DFT results

| formula | symmetry | case | functional | result | experiment |
|---|---|---|---|---|---|
| D011 Al3Ni | - | As substitutional on Al (As_{Al}) (3-fold site), site fraction 1/24 | DFT-r2SCAN | density of states within about 0.4 eV of the Fermi level 0.265 states/eV per atom | - |
| B2 VRu | Pm-3m | Ca substituting for V, 12.5% Ca | DFT-r2SCAN | density of states within about 0.4 eV of the Fermi level 0.864 states/eV per atom; spin polarisation near the Fermi level 55.47 %; net spin moment of the cell 4.691 μB; largest spin moment on one atom 1.194 μB | - |
| bcc Ta | - | substitutional Cr atom (Cr_{Ta}), site fraction 1/32 | DFT-r2SCAN | density of states within about 0.4 eV of the Fermi level 1.220 states/eV per atom | - |
| NiAu2Zn | P4/mmm | neutral Ni-on-Au antisite, 32-atom cell | DFT-PBEsol | density of states within about 0.4 eV of the Fermi level 0.526 states/eV per atom | - |
| hexagonal HfInIr | P-62m | - | DFT-PBEsol | density of states within about 0.4 eV of the Fermi level 0.462 states/eV per atom | - |
| UCu2Ge2 | I4/mmm | - | DFT-PBEsol | density of states within about 0.4 eV of the Fermi level 1.381 states/eV per atom; spin polarisation near the Fermi level 72.39 %; largest spin moment on one atom 2.140 μB | ordered moment 1.6 μB (ThCr2Si2 type, for U) |
| cubic Al8Fe5 | I-43m | Bi substitutional on Fe (Bi_{Fe}) (13-fold site), site fraction 1/10 | DFT-r2SCAN | density of states within about 0.4 eV of the Fermi level 0.427 states/eV per atom; spin polarisation near the Fermi level -21.67 %; net spin moment of the cell 16.32 μB; largest spin moment on one atom 2.387 μB | - |
| Nb2MoReSe8 | Pmm2 | - | DFT (LDA) | density of states within about 0.4 eV of the Fermi level 0.507 states/eV per atom | - |
| tetragonal Ni2Si2Ti | I4/mmm | - | DFT-PBEsol | density of states within about 0.4 eV of the Fermi level 0.680 states/eV per atom; shear modulus (Hill average) 68.02 GPa; Young's modulus (Hill average) 181.3 GPa; elastic constant C11 222.0 GPa; elastic constant C12 141.5 GPa; elastic constant C13 154.7 GPa | - |
| famatinite-type Cu3SbSe4 | - | - | DFT-r2SCAN | density of states within about 0.4 eV of the Fermi level 0.335 states/eV per atom | - |
| tetragonal BrClCuO2Sr2 | I4mm | La substitutional on Sr (La_{Sr}) (site 1 of 2), site fraction 1/10 | DFT-HSE06 | density of states within about 0.4 eV of the Fermi level 0.079 states/eV per atom | - |
| MgZr2ScRu2 | I4mm | - | rMS-RPBEl | density of states within about 0.4 eV of the Fermi level 0.601 states/eV per atom | - |